Calculated properties

Al3NAs2 (space group I-4m2), +1.5% biaxial strain in the (001) plane | r²SCAN | relative change in the (001) interplanar spacing: -1.775 %
Li2 Si1 Sr1 Te4 (space group I-42m), +2.4% (001) biaxial strain | HSE | relative change in the (001) interplanar spacing: -2.487 %
Cd4 Co1 (space group I4/m), +1.5% (001) biaxial strain | GGA-PBEsol | relative change in the (001) interplanar spacing: -1.304 %
Zn2SnSiN4 (space group I-4), -1% biaxial strain in the (001) plane | r²SCAN | relative change in the (001) interplanar spacing: 1.128 %
ordered CaS₀.₅Se₀.₅ (space group P4/mmm), -0.75% (001) biaxial strain | r²SCAN | relative change in the (001) interplanar spacing: 0.258 %
ordered AlAs₀.₅Sb₀.₅ (space group P-4m2), -1.2% (001) biaxial strain | r²SCAN | relative change in the (001) interplanar spacing: 1.119 %
Ga1 K1 S4 Sn1 (space group I-4), +1.5% (001) biaxial strain | r²SCAN | relative change in the (001) interplanar spacing: -1.589 %
GaAl2PAs2 (space group I-4m2), +3.6% biaxial strain in the (001) plane | GGA-PBEsol | relative change in the (001) interplanar spacing: -3.747 %
MoSi2-type Au₂Al, +1% (001) biaxial strain | r²SCAN | relative change in the (001) interplanar spacing: -1.179 %
CuInSe2 (space group P-4m2), -1.5% biaxial strain in the (001) plane | r²SCAN | relative change in the (001) interplanar spacing: 1.968 %
digallium pentatelluride (Ga₂Te₅) (space group I4/m), +2.4% (001) biaxial strain | r²SCAN | relative change in the (001) interplanar spacing: -0.686 %
LiHg2BSe4 (space group I-4), -3% biaxial strain in the (001) plane | r²SCAN | relative change in the (001) interplanar spacing: 3.581 %
Cd2 Mg1 O7 Zn4 (space group Cm), -1% (001) biaxial strain | HSE | relative change in the (001) interplanar spacing: 1.137 %